We ran r2SCAN on RuPd7 in Fm-3m and found that its L* (CIELAB colour) is 88, its colour parameter a* is 1, its b* (CIELAB color) is 3 and its colour coordinate C* (CIELAB) is 3. We ran r2SCAN on YMgNi in P-62m and found that its ε_2 at 0.5 eV excluding the intraband (Drude) term is 88, its ε_2 at 0.75 eV excluding the intraband (Drude) term is 61, its ε_2 at 1 eV excluding the intraband (Drude) term is 34, its ε_2 at 1.25 eV excluding the intraband (Drude) term is 24, its ε_2 at 1.5 eV excluding the intraband (Drude) term is 21 and its ε_2 at 2 eV excluding the intraband (Drude) term is 20.